## AlYSe3 (space group R-3c)
GGA-PBEsol results
density: 5.257 g/cm³
mean nearest-neighbour distance: 2.572 angstrom
cell length a: 7.028 angstrom
unit-cell edge length c: 15.63 angstrom
average distance from the Se site to its 2 nearest neighbors: 2.520 angstrom